First-principles data

Ti3Sb (Pm-3n) by r2SCAN meta-GGA -> closest Ti–Ti contact distance 2.61 Å, NN Ti–Sb separation 2.92 Å
CaLa4Fe (P21/m) by r2SCAN meta-GGA -> total magnetic moment per atom 0.00 μB per atom
Mn2CdSrCl8 (P2/m, no. 10) by r2SCAN+U+rVV10 -> electron m* at 7° relative to the c axis 0.49 m0, electron effective mass m* along a direction tilted 7° from the reciprocal axis a* 0.55 m0, b-axis electron effective mass 0.67 m0
AgBSe2 (I-42d, no. 122) by r2SCAN shifted to the HSE06 gap -> refractive index at 589 nm (E ⊥ c) 3.04, refractive index nc at 589 nm 2.91